First-principles data

r2SCAN meta-GGA gives orthorhombic Tb₃GaO₆ (Cmc2₁, no. 36) (at 300 K) a lattice thermal conductivity of 5.8 W/m-K, a monoisotopic lattice thermal conductivity of 5.8 W/m-K, a phonon thermal conductivity for a grain size of 100 nm of 3.4 W/m-K, a lattice contribution to the thermal diffusivity of 2.3 mm²/s, a CV/V of 2.46 MJ/(m³ K) and an anharmonic phonon linewidth as a percentage of phonon frequency (weighted by heat capacity) of 1.9.

r2SCAN meta-GGA gives trigonal RbGeIO₆ (P312, no. 149) (at 300 K) a κL along a of 8.6 W/m-K, a κL,b of 8.6 W/m-K and a lattice thermal conductivity κl in the c direction of 1.4 W/m-K.

r2SCAN+rVV10 gives rock-salt SrTe (Fm-3m) (at 300 K) a lattice thermal conductivity of 11 W/m-K, a monoisotopic lattice thermal conductivity of 12 W/m-K, a phonon thermal conductivity for a grain size of 100 nm of 7.5 W/m-K, a lattice contribution to the thermal diffusivity of 10 mm²/s, a CV/V of 1.10 MJ/(m³ K) and an anharmonic phonon linewidth as a percentage of phonon frequency (weighted by heat capacity) of 0.83.

r2SCAN meta-GGA predicts that trigonal Sr₃Ga₃SbSi₂O₁₄ (P321, no. 150) (at 300 K) has a κL along a of 1.6 W/m-K, a κL,b of 1.6 W/m-K and a lattice thermal conductivity κl in the c direction of 2.7 W/m-K.

r2SCAN+rVV10 gives Ba3Te2Se (P-3m1) (at 300 K) a lattice thermal conductivity of 5.1 W/m-K, a monoisotopic lattice thermal conductivity of 5.2 W/m-K, a phonon thermal conductivity for a grain size of 100 nm of 3.7 W/m-K, a lattice contribution to the thermal diffusivity of 5.1 mm²/s, a CV/V of 1.00 MJ/(m³ K) and an anharmonic phonon linewidth as a percentage of phonon frequency (weighted by heat capacity) of 0.96.

r2SCAN meta-GGA predicts that orthorhombic Dy₃ReO₇ (C222₁, no. 20) (at 600 K) has a κL along a of 1.5 W/m-K, a κL,b of 1.7 W/m-K and a lattice thermal conductivity κl in the c direction of 2.3 W/m-K.

r2SCAN+U predicts that monoclinic Y₂NiRhO₆ (P2₁/c, no. 14) (at 600 K) has a κL along a of 2.7 W/m-K, a κL,b of 3.0 W/m-K and a lattice thermal conductivity κl in the c direction of 2.7 W/m-K.

r2SCAN+rVV10 gives monoclinic GePO₃F (P2₁/c, no. 14) (at 300 K) a κL along a of 2.6 W/m-K, a κL,b of 1.0 W/m-K and a lattice thermal conductivity κl in the c direction of 1.3 W/m-K.

r2SCAN meta-GGA gives trigonal Sr₃TiGe₂O₉ (P-3m1, no. 164) (at 600 K) a κL along a of 4.6 W/m-K, a κL,b of 4.6 W/m-K and a lattice thermal conductivity κl in the c direction of 4.3 W/m-K.

r2SCAN+rVV10 predicts that MgGa2Se2S2 (R-3m) (at 600 K) has a κL along a of 8.5 W/m-K, a κL,b of 8.5 W/m-K and a lattice thermal conductivity κl in the c direction of 1.2 W/m-K.

r2SCAN meta-GGA gives FeTeS (Pmn21) (at 300 K) a lattice thermal conductivity of 15 W/m-K, a monoisotopic lattice thermal conductivity of 16 W/m-K, a phonon thermal conductivity for a grain size of 100 nm of 8.3 W/m-K, a lattice contribution to the thermal diffusivity of 6.9 mm²/s, a CV/V of 2.14 MJ/(m³ K) and an anharmonic phonon linewidth as a percentage of phonon frequency (weighted by heat capacity) of 0.41.

r2SCAN meta-GGA predicts that monoclinic Ho(SeO₃)F (P2₁/c, no. 14) (at 600 K) has a κL along a of 2.0 W/m-K, a κL,b of 1.6 W/m-K and a lattice thermal conductivity κl in the c direction of 1.5 W/m-K.

r2SCAN+rVV10 gives tetragonal RbCaAs (P4/nmm, no. 129) (at 300 K) a lattice thermal conductivity of 1.8 W/m-K, a monoisotopic lattice thermal conductivity of 1.9 W/m-K, a phonon thermal conductivity for a grain size of 100 nm of 1.5 W/m-K, a lattice contribution to the thermal diffusivity of 1.6 mm²/s, a CV/V of 1.16 MJ/(m³ K) and an anharmonic phonon linewidth as a percentage of phonon frequency (weighted by heat capacity) of 2.9.

r2SCAN meta-GGA predicts that orthorhombic CdGeAsP (I2₁2₁2₁, no. 24) (at 300 K) has a κL along a of 8.4 W/m-K, a κL,b of 8.6 W/m-K and a lattice thermal conductivity κl in the c direction of 7.8 W/m-K.

r2SCAN meta-GGA predicts that tetragonal Nb₂FePtSn₂ (I-42d, no. 122) (at 300 K) has a κL along a of 9.8 W/m-K, a κL,b of 9.8 W/m-K and a lattice thermal conductivity κl in the c direction of 9.1 W/m-K.

r2SCAN+U gives CrAsO4 (Pnma) (at 600 K) a lattice thermal conductivity of 8.1 W/m-K, a monoisotopic lattice thermal conductivity of 8.1 W/m-K, a phonon thermal conductivity for a grain size of 100 nm of 5.8 W/m-K, a lattice contribution to the thermal diffusivity of 2.5 mm²/s, a CV/V of 3.30 MJ/(m³ K) and an anharmonic phonon linewidth as a percentage of phonon frequency (weighted by heat capacity) of 2.5.